DFT results

SnPbSbCl (R3m), +2% (0001) biaxial strain
functional: DFT (PBEsol)
remark: doubtful: the gap is so narrow that the bands may be crossed or inverted
calculated smallest direct gap: 0.161 eV

Be2CaCS (P3m1), +1.2% (0001) biaxial strain
functional: PBE0@PBE
calculated smallest direct gap: 4.041 eV

AlGa2In3N6 (Cm), pressure: 8 GPa
functional: HSE06@PBE
calculated smallest direct gap: 1.787 eV

BiAsSe2Te (R3m)
functional: hybrid DFT (HSE06)
calculated smallest direct gap: 0.760 eV

SnHf3S8 (I-42m)
functional: HSE06@PBE
calculated smallest direct gap: 2.235 eV

AlCsO2 (Fd-3m)
functional: HSE06@PBE
calculated smallest direct gap: 5.952 eV

Si3Ge5 (Pm), +2% biaxial (010) strain at constant perpendicular cell length
functional: AM05
remark: doubtful: the gap is so narrow that the bands may be crossed or inverted
calculated smallest direct gap: 0.288 eV

YAlO3 (R32), +2.4% uniaxial strain along [1-100]
functional: hybrid DFT (HSE06)
calculated smallest direct gap: 5.835 eV